DFT results

r2SCAN gives the (10-10) surface of NbMo2 (P-3m1) (7.8 Å film) a surface energy of 3.07 J/m².
HSEsol gives the (100) surface of PdRb2P2 (Cmcm) (6.5 Å thick film) (remark: doubtful: it includes the strain energy of another functional's geometry) a surface energy of 0.20 J/m².
HSE06 predicts that the (100) surface of Ir2Ti2Ca (I4/mmm) (6.3 Å thick film) (remark: doubtful: it includes the strain energy of another functional's geometry) has a surface energy of 1.77 J/m².
PET-OMat-S (machine-learned potential) predicts that the (11-20) surface of CuNiSrSi (P-6m2) (6.1 Å thick film) has a surface energy of 1.03 J/m².
N12 predicts that the (010) surface of Al2GaAsSb2 (Cm) (4.2 Å thick film) has a surface energy of 0.45 J/m².
r2SCAN predicts that the (11-20) surface of InSbSnS (R3m) (9.5 Å thick film) has a surface energy of 0.25 J/m².
MACE-MPA-0 (machine-learned potential) predicts that the (11-20) surface of Zn3Sr (R-3m) (6.5 Å thick film) has a surface energy of 0.72 J/m².
r2SCAN+SOC gives the (100) surface of Ag2Ca3F8 (P2/m) (6.7 Å thick film) (remark: doubtful: it includes the strain energy of another functional's geometry) a surface energy of 0.32 J/m².
PBEsol gives the (10-10) surface of SnNi2 (P63/mmc) (11.0 Å thick film) a surface energy of 1.68 J/m².
PET-OMAD-S (machine-learned potential) gives the (010) surface of AgMo6 (Fmmm) (10.9 Å thick film) a surface energy of 2.58 J/m².
r2SCAN gives the (11-20) surface of AuK2Cs3As2 (R-3m) (8.9 Å thick film) a surface energy of 0.36 J/m².
MACE-MPA-0 (machine-learned potential) gives the (110) surface of AgMg3Ba4 (P4/mmm) (11.9 Å thick film) a surface energy of 0.34 J/m².
BEEF-vdW predicts that the (11-20) surface of Zn3Cd2S2Se3 (R3m) (8.0 Å thick film) (remark: doubtful: it includes the strain energy of another functional's geometry) has a surface energy of 0.32 J/m².
HSE06 predicts that the (111) surface of Mg8SiSn3 (Pm-3m) (7.7 Å film) has a surface energy of 0.51 J/m².
r2SCAN predicts that the (110) surface of δ-AlLiO2 (6.9 Å thick film) has a surface energy of 2.27 J/m².
PBEsol predicts that the (101) surface of WSi (P4/nmm) (11.0 Å thick film) has a surface energy of 2.87 J/m².
HSE06 predicts that the (110) surface of InCoIrSc (F-43m) (8.9 Å thick film) (remark: doubtful: it includes the strain energy of another functional's geometry) has a surface energy of 1.89 J/m².
r2SCAN+SOC gives the (11-20) surface of Pd5Ir (P-6m2) (8.2 Å thick film) (remark: doubtful: it includes the strain energy of another functional's geometry) a surface energy of 1.87 J/m².
SevenNet-0 (machine-learned potential) predicts that the (100) surface of BaBi5 (Immm) (10.1 Å film) has a surface energy of 0.11 J/m².
r2SCAN gives the (100) surface of Ti4N3 (I4/mmm) (4.2 Å thick film) a surface energy of 1.64 J/m².
HSEsol predicts that the (10-11) surface of Be2MgP2 (P-3m1) (14.0 Å thick film) (remark: doubtful: it includes the strain energy of another functional's geometry) has a surface energy of 0.67 J/m².
N12 gives the (100) surface of IrGa2O6 (Pnnm) (9.0 Å film) (remark: doubtful: it includes the strain energy of another functional's geometry) a surface energy of 0.68 J/m².
HISS+SOC gives the (110) surface of AuLa2Ge (Fm-3m) (10.5 Å thick film) (remark: doubtful: it includes the strain energy of another functional's geometry) a surface energy of 0.76 J/m².
PBEsol gives the (010) surface of Fe3B (Pnma) (9.8 Å film) a surface energy of 3.35 J/m².